Computed values

* ZrTe [P4/nmm], 2D form, layer count 3: PET-MAD-S 1.6+D3(BJ) (machine-learned potential) cleavage energy 0.5 J/m2
* RuLaBa2O6 [R-3], Al_Ru defect, 1 of 4 replaced: HSE12 (remark: not the ground state) theoretical widest gap near the Fermi level 1.091 eV, net spin moment of the cell 7 μB, largest spin moment on one atom 1.509 μB
* monoclinic LaTaO4 [P21/c], Mo substituting for Ta, 1 in 4: PBEsol net spin moment of the cell 0.999 μB, largest spin moment on one atom 0.712 μB
* Fe2PdNi5 [Pbam]: MACE-MPA-0 (machine-learned potential) volume 12 Å³/atom
* Cu5PtCo2 [Cmmm]: r2SCAN lattice constant a 5.135 Å, lattice constant b 7.227 Å, lattice constant c 5.199 Å
* CrCuAl [P4/nmm], (110) surface, 8.3 Å film: SevenNet-l3i5 (machine-learned potential) surface energy 1.7 J/m2
* Zn5S3Se2 [Imm2]: LDA theoretical smallest direct gap 1.499 eV
* infinite-layer NiLaO2, Ga_Ni defect, 1 of 8 replaced: r2SCAN lattice constant a 3.955 Å, lattice constant c 3.383 Å, mean distance from the doped site to its 4 nearest neighbours 2.020 Å, change in volume per atom 0.722 %
* Zr5ScN6 [C2/m]: r2SCAN density of states within about 0.4 eV of the Fermi level 0.298 states/eV per atom
* MgSc2Ir [P4/mmm], (110) surface, 8.8 Å film: HSE03 density of states within about 0.2 eV of the Fermi level 0.644 states/eV per atom
* Mo2Ti2N3 (100) [I4/mmm], 4.2 Å thick film: r2SCAN surface energy 1.7 J/m2
* YGaF6 [Fm-3m]: PBEsol (remark: without LO-TO splitting) highest zone-center phonon 638 cm-1